With r2SCAN, we obtain for the (111) surface of TbB6 (Pm-3m) (ending in 3 B over Tb) an electron work function of 4.20 eV. As measured, TbB6 (Pm-3m) has a work function of 3.26 eV (one of two conflicting values). With r2SCAN, we obtain for the (0001) surface of CrAs (P63/mmc) (ending in Cr over As) an electron work function of 3.53 eV. With r2SCAN, we obtain for the (10-10) surface of YNi4B (P6/mmm) (ending in Y2Ni2 over NiB) an electron work function of 3.86 eV. Calculations on Zr2Al3C4(10-10) (P6_3/mmc) (outermost layer Al2C (out of Al4C4), subsurface AlC2 (out of Zr2AlC2), 2 Zr (out of Zr2AlC2), Al2C3 (out of Al4C4) and Zr2AlC2) with r2SCAN yield an electron work function of 3.15 eV. With r2SCAN, we obtain for mu-Mo6Co7(0001) (outermost layer 3 Co, subsurface Mo) an electron work function of 5.05 eV. With r2SCAN, we obtain for palladium monotelluride(11-20) (R3m) (outermost layer Te, subsurface Pd) an electron work function of 4.94 eV. Calculations on Cr2TiS4(001) (C2/m) (outermost layer Cr, subsurface S) with r2SCAN yield an electron work function of 3.74 eV. Calculations on TaCoP(001) (Pnma) (outermost layer Ta, subsurface P) with r2SCAN yield an electron work function of 4.17 eV. With r2SCAN, we obtain for Zr5Pb3Se(11-22) (P6_3/mcm) (outermost layer Pb, subsurface 2 Zr) an electron work function of 3.89 eV. Calculations on the (001) surface of Mn4CoAl5 (P4/mmm) (ending in Mn over Al, Mn, Al, Mn, Al and Co) with r2SCAN yield an electron work function of 3.81 eV. With r2SCAN, we obtain for the (001) surface of SrCu3O4 (P4/mmm) (ending in half a plane of Sr over Cu3O4) an electron work function of 2.06 eV. With r2SCAN, we obtain for the (110) surface of Mg3RhPd2 (P4/mmm) (ending in Mg3RhPd2 over Mg3RhPd2) an electron work function of 4.19 eV.